r²SCAN run on molybdenum disilicide (MoSi2) (space group I4/mmm, tetragonal), C11b crystal, (110)[1-11] shear loading, hydrostatic confining pressure held at 4 GPa, other stresses relaxed, stress and strain exclude the hydrostatic preload finished: strain along the plane normal under 21% shear = 2.8 %, strain along the plane normal under 24.5% shear = 3.7 %, strain along the plane normal under 28% shear = 4.6 %, strain along the plane normal under 31.5% shear = 5.3 %
r²SCAN+rVV10 run on Y/Ta-substituted CaTiO3 in the perovskite structure (1 Ti-site Y and 1 Ti-site Ta per 8 f.u.), lowest in energy of the arrangements tried, cell shape and volume relaxed, space group P1 (remark: not checked against measurements) finished: effective number of neighbours coordinating titanium = 5.6, largest titanium shift from the ideal position = 0.13 Å, ⟨Ta–X⟩ bond length = 1.980 Å, minimum first-shell bond length R_min of Ta = 1.936 Å, effective number of neighbours coordinating tantalum = 5.9, largest tantalum shift from the ideal position = 0.02 Å
harmonic transition-state theory on r²SCAN+rVV10//rev-vdW-DF2 run on C2H5* + O* -> C2H4* + OH* on Ni (111) (remark: the same calculation in rev-vdW-DF2 missed its lab check on barriers) finished: log10(k_f/s⁻¹) at 200 °C, per site at unit coverages = 4.4, log10(k_f/s⁻¹) at 300 °C, per site at unit coverages = 5.8, log10(k_f/s⁻¹) at 400 °C, per site at unit coverages = 6.9, common logarithm of the rate constant of the back reaction in s⁻¹ per site, at 300 °C and unit coverages = 3.2
r²SCAN+rVV10 on rescaled rev-vdW-DF2 geometries run on ferromagnetic Co(0001) with one Co atom at a depth of 1.9 Å replaced by F (remark: the same calculation in rev-vdW-DF2 missed its lab check on pure metals) finished: substitutional defect formation energy E_f (F source: gaseous HF − ½ H2, Co sink: ferromagnetic solid Co) = 3.00 eV, segregation energy E_seg with respect to the same type of site at a depth of 4.0 Å (negative if this site is favoured) = 0.08 eV
PBEsol ΔSCF on r²SCAN+rVV10 geometries run on (2×1)-reconstructed Ge(100) surface with each dimer atom capped by one H, C atom (in C9H24HfN3; bonded to 2 H, N and C; one of 3 alike) of the adsorbed product of the step Ge-H* + Hf(NEtMe)4 → Ge-Hf(NEtMe)3* + HNEtMe, θ = 0.78 nm⁻² (remark: its lab check passed, but had no case like this; the product may have lower forms) finished: C 1s binding energy (referenced to the vacuum level of the adsorbate-free surface, calibrated to one measured line) = 290.61 eV
r²SCAN on HSE06 geometries run on beta-gallium(III) oxide (space group C2/m, monoclinic), N-N pair (N_O–N_O), charge +1, spin 1/2, on the O site with 3 Ga at a mean 1.87 Å and the O site with 3 Ga at a mean 1.87 Å, about C2h symmetry, nucleus: Ga with 5 O at 1.90 to 2.08 Å and 1 N at 2.30 Å, 2.3 Å from the atom with the most spin, mean of 2 alike (remark: this charge is never the stable one) finished: nuclear quadrupole coupling constant (NQCC) of gallium-69 = 18.2 MHz, local spin population from Voronoi analysis = 0.028 electrons
LAK + Landauer transport run on Σ75 (7-51)[11-2] symmetric tilt grain boundary in fcc Ir (remark: the same calculation in r2SCAN missed its lab check) finished: Sharvin-corrected specific resistance = 0.504 fΩ m², mean electron reflectivity = 50.2 %, Landauer conductance per unit area = 0.9955 ×10¹⁵ S/m²
ωB97M-V//ωB97X-D3(BJ) run on gaseous TaF4(NH3), name: amminetetrafluorotantalum (remark: not checked against measurements) finished: adiabatic electron affinity (anion is a weakly bound complex of fragments) = 1.18 eV
PBEsol ΔSCF on r²SCAN geometries run on wurtzite aluminum nitride, Al self-interstitial (Al_i), charge -1, atom: N with 5 Al at 1.80 to 2.07 Å, 1.8 Å from the defect (remark: such values missed their lab check) finished: N 1s core-level shift relative to the perfect crystal = -0.87 eV
r²SCAN+rVV10 run on a-SiO2 slab with 4.1 surface OH per nm², reaction O-H* + HfCp2Cl2 → O-Hf(C5H5)2Cl* + HCl (HfCp2Cl2 = dichlorobis(cyclopentadienyl)hafnium) at a full inhibitor layer of (dimethylamino)trimethylsilane (bound by SiMe3(NMe2) + H* → SiC3H9* + C2H7N; 2.8 per nm²), 1.45 nm² supercell (remark: one patch of a glass that a learned potential made; the slab has a lower form) finished: r‡(H–Cl) for the reacting atoms = 1.73 Å, r‡(Hf–O) for the reacting atoms = 2.39 Å, r‡(O–H) for the reacting atoms = 1.05 Å, r‡(Hf–Cl) for the reacting atoms = 3.57 Å
r²SCAN+rVV10 run on antipolar o-ZrO2 (211) film (Pbca, freestanding, 2 cation layers thick), Miller indices referred to a 10.1 × 5.3 × 5.1 Å cell, clean surface (remark: not checked against measurements) finished: E(parent bulk) − E(monoclinic P21/c bulk) = 21.0 meV per cation
transition-state theory on optB88-vdW//r²SCAN+rVV10 run on beta-Si3N4 (0001) with 6.0 OH and 6.0 NH groups per nm², reaction [C4H12NSi]* + Ru(tmm)(CO)3 → [C4H12NSi]Ru(tmm)(CO)2* + CO (Ru(tmm)(CO)3 = tricarbonyl(trimethylenemethane)ruthenium) at a full inhibitor layer of bis(dimethylamino)dimethylsilane (bound by SiMe2(NMe2)2 + H* → SiC4H12N* + C2H7N; 2.0 per nm²), 1.50 nm² supercell, gas pressure 10 Pa (remark: not checked against measurements; the slab has a lower form; with estimated vibrations) finished: Arrhenius activation energy for desorption of the gaseous product at 250 °C = 0.18 eV, log10[k_des(product) (s⁻¹)] at 250 °C = 12.4
GGA-PBEsol run on Pca2₁ ZrO2 with Sc on 6.25% and Ta on 6.25% of the cation sites, zero pressure, single Zr28Sc2Ta2O64 SQS realization, uniform (no nucleation or domain walls) switching via Pbcm with through-plane O displacement past the cations (remark: not checked against measurements) finished: energy barrier for polarization reversal = 131.0 meV per formula unit, reaction energy of polarization switching, E_final − E_initial, without dopant rearrangement = 0.3 meV per formula unit, P_sp (half the switching charge along c) = 66.8 μC/cm²
rev-vdW-DF2 run on 5-layer stack of WSe2 in AbA CaC AbA CaC AcA stacking, site order: bottom to top, uppercase = anion (remark: not checked against measurements) finished: E_v vs. top-surface vacuum level = -5.063 eV, conduction band edge E_c relative to the vacuum level on the upper side = -4.012 eV
RPBE//rev-vdW-DF2 run on reaction Si(CH3)3(N(CH3)2)* → Si(CH3)2(N(CH3)2)* + CH3* on Mo(110) (remark: not checked against measurements) finished: energy of reaction with all species adsorbed separately = -1.10 eV
HSE06 on r²SCAN geometries run on a-InGaZnO4 (cooling rate 3 K/ps), O atom (bonded to 2 In and 1 Ga; to 1 In and 1 Ga without the defect; 2.91 Å from the defect) at an O vacancy holding two H (charge +2; as one H on metal and a hydroxyl; the missing O was bonded to 2 In, 1 Ga and 1 Zn; nearest metals Ga at 1.9 Å, Zn at 2.1 Å, In at 2.3 Å, In at 2.5 Å and Zn at 3.3 Å) (remark: such values missed their lab check; a learned potential made the glass) finished: nuclear quadrupole coupling constant C_Q of ¹⁷O = 5.17 MHz
rev-vdW-DF2 run on Mn in place of one Cu atom in the top plane of the Cu(110) surface finished: z(Mn) − z(top atoms of clean surface) = 0.15 Å, off-center displacement of Mn = 0.15 Å, Mn–Cu nearest-neighbour distance = 2.57 Å, net Bader charge of Mn = 0.53 e, change in the slab's magnetic moment = 4.5 μB, maximal displacement magnitude among host atoms = 0.03 Å
r²SCAN+rVV10 run on polar orthorhombic (Pca21) HfO2 with Cd on 9.38% of the cation sites and compensating vacancies on 4.69% of the O sites, stress-free, one quasi-random Hf29Cd3O61 cell finished: unit-cell volume per cation site = 33.36 Å^3, average anion off-centering along the polar direction, relative to the fluorite sites = 0.244 Å
PBE0-D3(BJ)/SMD//B3LYP-D4 with no outer waters run on aqueous conversion of [MnF(OH)(H2O)4] (octahedral, sextet) to [MnF(OH)(H2O)3] (trigonal bipyramidal, sextet), balanced with H2O(l) (remark: not checked against measurements) finished: standard-state Gibbs free energy change (25 °C) = -10.1 kJ mol⁻¹
ωB97M(2)//PBE0-D3(BJ) run on gas-phase reaction Mg(acac)2(NH3) → Mg(acac)2 + NH3, acac: acetylacetonato (remark: not checked against measurements) finished: bond dissociation enthalpy (BDE) at 298 K = 51.7 kJ mol⁻¹
LAK run on Pd15P2 (space group R-3, rhombohedral), r2SCAN-relaxed structure finished: specific Sharvin conductance, (0001) plane = 0.318 ×10¹⁵ S/m², specific Sharvin conductance, (10-10) plane = 0.333 ×10¹⁵ S/m², specific Sharvin conductance, (11-20) plane = 0.333 ×10¹⁵ S/m², specific Sharvin conductance, (10-11) plane = 0.329 ×10¹⁵ S/m²
transition-state theory on r²SCAN+rVV10 run on clean (0001) surface of ruthenium, reaction [C4H10O3P]H* + HfI4 → [C4H10O3P]HfI3* + HI at a full inhibitor layer of butylphosphonic acid (bound by BuPO3H2 → PC4H10O3* + ½ H2; 5.7 per nm²), 1.57 nm² supercell, gas pressure 10 Pa (remark: not checked against measurements; from a constrained structure, not a true saddle; the reference layer relaxed to a lower form; with estimated vibrations) finished: Arrhenius activation energy referenced to the adsorbed state at 250 °C = 4.05 eV, lg(A/s⁻¹) for the forward reaction of the adsorbed reactant, T = 250 °C = 12.4, log10 of the first-order rate constant for reaction of the adsorbed species, in s⁻¹, at 250 °C = -26.6, log10 of the probability of reaction per gas-surface collision at 250 °C = -39.3
ωB97X-D3(BJ) run on gaseous SiCl2(NHtBu), name: (tert-butylamido)dichlorosilicon finished: highest Hirshfeld spin population among the chlorine atoms = 0.13, Hirshfeld spin population on the tert-butylamido ligand = 0.13
DD-r²SCAN run on zinc-blende indium phosphide, Ge dopant on a P site (Ge_P), most favourable atomic arrangement for each defect charge finished: Ω_rel at q = 0 = 7.2 Å^3, rate of change of formation energy with (001) in-plane biaxial tensile strain at charge 0 = -29 meV/%, lowest slope of formation energy vs. tensile strain among defect orientations, uniaxial stress along [110], charge 0 = -32 meV/%, strain derivative of the defect formation energy for uniaxial stress along [110] (tensile strain positive), charge state 0, maximum over defect orientations = 3 meV/%
RPBE//rev-vdW-DF2 run on reaction Ta(N(CH3)2)2(NH3)* → Ta(N(CH3)2)(NH3)* + N(CH3)2* on N-terminated ε-TaN(10-11) (remark: close to its periodic image, so may depend on the cell's size) finished: E_a from the adsorbed reactant = 0.59 eV
HSE run on an O vacancy with added F near the interface of amorphous HfO2 on amorphous InGaZnO4, 0.8 Å into the amorphous InGaZnO4 from interface 1 (remark: one site in one model; shallow levels aren't counted; includes a wider rearrangement of the stack) finished: lowest-formation-energy charge state across the whole amorphous InGaZnO4 band gap = 1 e
transition-state theory on r²SCAN+rVV10 run on amorphous Al2O3 with 7.2 OH per nm², reaction SiH2Cl2 → SiH2Cl* + Cl*, 1.11 nm² cell, gas at 10 Pa (remark: this method missed its lab check on sticking probabilities; includes a surface proton's move; one patch of a glass that a learned potential made; other bonds change too; the slab has a lower form; with estimated vibrations) finished: lg(A/s⁻¹) for the forward reaction of the adsorbed reactant, T = 250 °C = 12.7, log10 of the first-order rate constant for reaction of the adsorbed species, in s⁻¹, at 250 °C = 7.9
rev-vdW-DF2//r²SCAN+rVV10 run on a-HfO2 slab with 6.7 surface OH per nm², reaction O-H* + HfCp(NMe2)3 → O-Hf(C5H5)(NMe2)2* + HNMe2 (HfCp(NMe2)3 = (cyclopentadienyl)tris(dimethylamido)hafnium) at a full inhibitor layer of bis(dimethylamino)dimethylsilane (bound by SiMe2(NMe2)2 + H* → SiC4H12N* + C2H7N; 1.7 per nm²), 1.19 nm² supercell (remark: not checked against measurements; a product has no bond to the surface, and might desorb; a surface atom is drawn up, over an unknown barrier; one patch of a glass that a learned potential made) finished: reaction energy with the products still adsorbed, referenced to the separated reactants = 0.27 eV, net reaction energy with reactants and products at infinite separation = 0.45 eV
r²SCAN run on C segregated to the Rh(111)/Ru(0001) coherent interface, one solute per 0.75 nm² of interface, lattice-matched at 1:1 surface cells with a 0° twist, mismatch strain of -0.6% and -0.6% taken up by Ru (remark: not checked against measurements; an idealized interface, with no sites tried inside the Ru; the host has moments that may be an artifact; the conductor would break within itself first) finished: free-surface segregation energy from an interstitial site in bulk Rh (negative if bound), solute on the Rh fracture surface = -0.75 eV
r²SCAN ΔSCF run on amorphous In-Ga-Zn oxide (In:Ga:Zn = 1:1:2), Zn atom (neighbours O at 1.93, 1.94, 1.96 and 2.11 Å; nearest metal Ga at 2.89 Å), defect-free, quenched sample 4 (remark: not checked against measurements; a learned potential made the glass) finished: Zn 2p core-level binding energy shift relative to the Zn average in the defect-free film = -0.39 eV
rev-vdW-DF2 run on reaction of adsorbed MoO2(NH)Br with adsorbed H to produce adsorbed MoO2(NH) and HBr on the Mo/N-terminated (001) surface of β-Mo2N (remark: this method missed its lab check; the program warned about an electronic state; only an estimate, as no saddle converged) finished: E_TS − E_IS, with the reactants adsorbed separately as the initial state = 2.87 eV
LAK + Boltzmann transport with a constant mean free path run on Zr2InC MAX phase (space group P63/mmc), r2SCAN structure (remark: not checked against measurements) finished: transverse orbital magnetoresistance Δρ/ρ at Bλ = 100 T nm (averaged over three axes) = 1.6 %, transverse orbital magnetoresistance Δρ/ρ at Bλ = 1000 T nm (averaged over three axes) = 56 %, longitudinal orbital MR (three-axis average, field × mean free path = 100 T nm) = 0.28 %, longitudinal orbital MR (three-axis average, field × mean free path = 1000 T nm) = 5.2 %